DFT results

crystal; space group; system; functional; work function [eV]
LuCuAs2; P4/nmm; (100) surface, 9.5 Å film; hybrid DFT (HSE06); 4.59
HfGe (001); #225; 16.1 Å film; optB88-vdW; 4.55
AlCu6 (10-11); #166; 11.2 Å film; WC; 4.33
GaPdMg (10-10); #189; 8.5 Å film; r2SCAN+SOC; 4.25
InCu; -; slab model of the (10-10) surface, about 11 Å thick; DFT (r2SCAN); 4.43
Ni3Fr2S4 (110); #69; 7.6 Å film; DFT-PBEsol; 3.63
AgAuMg2 (110); #225; 6.9 Å film; r2SCAN+D3(BJ)-ATM+SOC; 4.04
Fe2Pt2Ni5; -; (100) film, about 12 Å thick (on the ordered crystal's own axes), with Pd for the outermost Ni; DFT-PBEsol; 5.19
ZrTiSi4; Pmma; (100) surface, 3.6 Å film; DFT-PBEsol; 4.32
Cu2Mg2Ca (100); #139; 6.2 Å film; hybrid DFT (HSE06); 3.44
Pd3V2 (110); #139; 5.7 Å film; hybrid DFT (HSE06); 4.48
ZnSc2Mg (110); #99; 4.4 Å film; AM05; 2.54
ZrHf2C2N (10-10); #164; 8.4 Å film; hybrid DFT (HSE06); 4.55
Pt2ScSi (010); #63; 4.9 Å film; DFT-PBEsol; 3.89
Pd4AuIn; C2/m; (100) surface, 12.6 Å film; vdW-DF-C09; 4.65
Ni4Co2Zr (101); #139; 11.0 Å film; DFT-PBEsol; 4.96
Ru6ZrHf5 (010); #65; 13.6 Å film; DFT (r2SCAN); 4.31
ScYAs (100); #129; 6.1 Å film; DFT (r2SCAN); 3.44
GaOsNbMg (110); #216; 11.0 Å film; DFT-PBEsol; 4.23
Ga2Ag7Au2 (110); #12; 9.3 Å film; HISS; 4.47
WV2 (10-10); #164; 7.3 Å film; HSEsol; 3.94
Hf2AsP (11-20); #194; 9.2 Å film; WC; 3.99
Sc2MgBr6; #12; two-dimensional crystal, 3 layers; r2SCAN+D3(BJ); 3.64
Al2AgMgSr (010); #44; 6.8 Å film; AM05; 2.97
BiNiIn (110); #216; 6.7 Å film; optPBE-vdW; 4.48
TiNb2Ga4; I4/mmm; (101) surface, 8.4 Å film; hybrid DFT (HSE06); 4.47
LaSb2 (100); #129; 4.5 Å film; DFT-PBEsol; 3.75
Zr2O; -; (010) film, about 8 Å thick; DFT (LDA); 3.99
AgCu3; P4/mmm; (110) surface, 9.5 Å film; optPBE-vdW; 4.65
Ni5Ga4Al; P4/mmm; (110) surface, 4.1 Å film; DFT (LDA); 4.96
CuNiIrBa (11-20); #160; 8.4 Å film; HISS; 3.12
Ag3PdSc4 (110); #123; 9.4 Å film; DFT-PBEsol; 3.56